First-principles data

1. CaMgC2O6(10-14)/InBO3(10-14) interface: r²SCAN+rVV10 interfacial work of separation 1.70 J/m², shortest nearest-neighbor distance across the interface 2.05 Å, dipole-induced potential shift at the interface -0.990 eV
2. Pt(111)/Li2Te(111) interface: r²SCAN+rVV10 (remark: this method failed a lab check: work of separation) interfacial work of separation 1.22 J/m²
3. GeS2(001)/ZnO(10-10) interface: r²SCAN+rVV10 interfacial work of separation 0.460 J/m², shortest nearest-neighbor distance across the interface 2.57 Å, dipole-induced potential shift at the interface -0.290 eV
4. P42/mnm ZnF2(100) on I-42d AgInTe2(110): r²SCAN+rVV10 interfacial work of separation 0.473 J/m², shortest nearest-neighbor distance across the interface 2.21 Å, dipole-induced potential shift at the interface 0.718 eV
5. RhSi(110)/SrSnO3(001) interface: r²SCAN+rVV10 (remark: this method failed a lab check: work of separation) interfacial work of separation 2.30 J/m²
6. P63mc GaN(10-10) on Pnma YScO3(110): r²SCAN+rVV10 interfacial work of separation 1.60 J/m², shortest nearest-neighbor distance across the interface 1.90 Å, dipole-induced potential shift at the interface 0.599 eV
7. Fm-3m Pt(111) on Pmc21 AlInN2(010) [wurtzite (10-10)]: r²SCAN+rVV10 (remark: this method failed a lab check: work of separation) interfacial work of separation 2.77 J/m²
8. TbHg(100)/CdO(100) interface: r²SCAN+rVV10 (remark: this method failed a lab check: work of separation) interfacial work of separation 3.40 J/m²
9. HfO2(001) [Pbca]/LaBO3(101) interface: r²SCAN+rVV10 interfacial work of separation 1.41 J/m², shortest nearest-neighbor distance across the interface 2.07 Å, dipole-induced potential shift at the interface 2.11 eV
10. Ge(110)/Cu2GeSe3(010) interface: r²SCAN+rVV10 interfacial work of separation 1.76 J/m², shortest nearest-neighbor distance across the interface 2.31 Å, dipole-induced potential shift at the interface -0.259 eV
11. KBr(110)/ZnSnSb2(110) interface, fit 2: r²SCAN+rVV10 interfacial work of separation 0.441 J/m², shortest nearest-neighbor distance across the interface 2.89 Å, dipole-induced potential shift at the interface -1.45 eV
12. TiO2(112) [I41/amd]/Ga2AsP(112) [zincblende (110)] interface, fit 2: r²SCAN+rVV10 interfacial work of separation 0.303 J/m², shortest nearest-neighbor distance across the interface 1.69 Å, dipole-induced potential shift at the interface 0.0286 eV
13. BaSnO3(100)/BiInO3(110) interface: r²SCAN+rVV10 interfacial work of separation 1.30 J/m², shortest nearest-neighbor distance across the interface 2.00 Å, dipole-induced potential shift at the interface -0.231 eV
14. HgF2(110)/ZnSe(110) interface: r²SCAN+rVV10 interfacial work of separation 1.46 J/m², shortest nearest-neighbor distance across the interface 1.93 Å, dipole-induced potential shift at the interface -0.229 eV
15. Fm-3m NaBr(100) on Pnnm In4Se3(010): r²SCAN+rVV10 interfacial work of separation 0.198 J/m², shortest nearest-neighbor distance across the interface 2.96 Å, dipole-induced potential shift at the interface -0.403 eV
16. Cr(110)/cubic CdS(110) interface: r²SCAN+rVV10 (remark: this method failed a lab check: work of separation) interfacial work of separation 2.20 J/m²